When Lu2Pt [Pnma] is calculated with rMS-RPBEl, the DOS near E$_{F}$ (about ±0.4 eV) is 0.835 states/eV per atom.